We ran transition-state theory on rev-vdW-DF2 with r2SCAN+rVV10's prefactor on a single Cl adatom on bare NiAl(110) (remark: the same calculation in r2SCAN+rVV10 missed its lab check on barriers) and found that its surface-diffusion hop rate per path, second-lowest-barrier direction, 25 °C is 4.1e+10 s⁻¹ and its surface-diffusion hop rate per path, second-lowest-barrier direction, 100 °C is 1e+11 s⁻¹.
When the aqueous cleavage of the Si-O bond of Si(C2H5)(CH3)2-OSiH3 (a cluster model of a silylated oxide or low-k film) by HF with H3O⁺ (with 3 extra waters treated explicitly, 1 mol L⁻¹ preassembled etchant, direct pathway involving no adduct) is calculated with PBE0-D3(BJ)/SMD//B3LYP-D4 (remark: this method missed its lab check), the ΔGRC relative to isolated reactants (T = 25 °C) is 25.6 kJ/mol, the free energy of activation for Si–F bond formation with Si–O bond cleavage and 3 hydrogen transfers at 25 °C, measured from the isolated reactants is 87.1 kJ/mol and the relative free energy of the product complex (PC) at 25 °C, with the sum of the isolated reactants set to zero is 10.0 kJ/mol.
We ran LAK on r2SCAN geometries on a Ga atom (bonded to 4 O; 3.74 Å from the defect) at interstitial H (charge -1; as a hydroxyl; nearest metals In at 2.5 Å, In at 2.5 Å, In at 2.6 Å, In at 2.8 Å and In at 3.2 Å) in indium gallium oxide (amorphous, 3 In per 1 Ga) (remark: such values missed their lab check; a learned potential made the glass; metals trap two of the electrons, and in HSE06 such forms are almost never as stable as charge +1; includes a lasting rearrangement of the glass) and found that its ⁷¹Ga NMR quadrupolar coupling parameter C_Q is -17.2 MHz.
When Cr migration by the interstitial mechanism in TiN (Fm-3m) is calculated with PBEsol on r2SCAN geometries (remark: not checked against measurements), the migration energy for three-dimensional diffusion is 0.55 eV and the solution energy at the highest saddle point, relative to bulk Cr is 8.07 eV.
We ran DFT-HSE06 on a nearest-neighbor Mg_Si–P_Si pair in low quartz (SiO2) (spin state with total moment 1 μB for defect charge -2 and 0 μB for defect charge -3) (remark: one charge is never the lowest (negative U); the pair isn't bound at some charges; an unsure charge correction; such energies were too low in their lab check) and found that its Franck-Condon photoionization energy for electron release from charge -3 is 4.13 eV and its vertical luminescence energy for valence-band hole capture, initial defect charge -3 is 3.70 eV.
We ran PBE0-D3(BJ)//ωB97X-D3(BJ) on the gas-phase silylation Rh(hfac)(CO)2 + SiHCl3 → Rh(SiCl3)(CO)2 + Hhfac (Hhfac: hexafluoroacetylacetone (enol), hfac: hexafluoroacetylacetonate) (remark: not checked against measurements) and found that its TS enthalpy at 298 K relative to separated reactants (singlet pathway, step 1 of 2) is 54.2 kJ/mol.
When an O atom (bonded to 2 In and 2 Zn at 1.92 to 2.40 Å) in amorphous In-Ga-Zn-O (In:Ga:Zn = 5:1:6) (melt-quench model no. 7, without defects) is calculated with LAK on r2SCAN geometries (remark: such values missed their lab check; a learned potential made the glass), the C_Q(¹⁷O) is 4.42 MHz.
We ran PW6B95-D3(BJ)//ωB97X-D3(BJ) on the gas-phase reaction MoH2Cp2 + Si(OCH3)(OSiH3)3 → MoH(OSi(OSiH3)3)Cp2 + CH4 (second reactant: a molecular model of a methoxy group; surface modeled: silica) (remark: not checked against measurements) and found that its TS enthalpy at 298 K relative to separated reactants (singlet pathway, step 1 of 2) is 255.1 kJ/mol.